formula & case & method & closest nonbonded contact between adsorbate B and surface F [Å] & maximum change in B–H bond length upon adsorption [Å] \\
\hline
B$_2$H$_6$ on fluorinated TiO$_2$(101) (anatase) carrying 5.2 terminal F and 5.2 bridging F per square nanometre & coverage 0.86 per nm², intact & r2SCAN+rVV10 & 3.17 & 0.002 \\